Computed values

We ran r2SCAN meta-GGA on cubic LuSF [P213] and found that its E_f is -3.2 eV atom⁻¹.
We ran DFT (PBEsol) on hexagonal LiNiSn [P63/mmc] and found that its E_f is -0.3 eV atom⁻¹.
We ran DD-r2SCANH with spin-orbit coupling on tetragonal NaGaTe2 [I-42d] and found that its calculated band gap is 2.6 eV.
When orthorhombic PdS2 [Pbca] is calculated with optB86b-vdW, the density is 4.94 g/cm^3, the energy above the lowest-energy combination of other phases is -26 meV per atom and the density of states at the Fermi energy is 0.07 per eV per atom. In the lab, it shows a density of 4.75 g/cm³.
When tetragonal Ru2GaAl2 [I4/mmm] (wavelength: 633, thickness: 10) is calculated with r2SCAN, from the optical spectrum, the Drude plasma frequency is 4.30 eV.
We ran DD-r2SCANH with spin-orbit coupling on Ba2HfZrO6 [P4/mmm] and found that its calculated band gap is 5.8 eV.
When hexagonal BaReH9 [P63/mmc] is calculated with r2SCAN meta-GGA, the volume is 10 Å³ per atom.
When LiSrAs [Pnma] is calculated with r2SCAN meta-GGA, the electronic dielectric permittivity εel (r2SCAN meta-GGA) is 7.63.
We ran r2SCAN+rVV10 on tetragonal CsAgCl2 and found that its E_f is -1.5 eV atom⁻¹.
When rhombohedral Na2Ca3I8 [R-3m] (temperature: 300) is calculated with Boltzmann equation in PET-MAD, on a structure that the potential relaxed and DFT didn't, the average fractional linewidth Γ/ω at T = 300 K from the phonon BTE with an ML potential is 8.5 %.
We ran HSE06 hybrid DFT on rhombohedral KBa3S3Cl [R3m] and found that its calculated band gap is 2.8 eV.
We ran HSE06 hybrid DFT on monoclinic CaICl3 [P2/m] and found that its calculated smallest direct band-gap energy Eg,dir is 2.93 eV and its calculated band gap in the presence of spin-orbit coupling is 2.75 eV.